formula, space group, case, theory, result
Ba2S2Se2Si, "P21/m, #11", (011) surface plane, r²SCAN+rVV10, γ_surf 0.4 J m⁻²
Ca3PdN, Pm-3m, -, r²SCAN, formation energy -0.8 eV atom⁻¹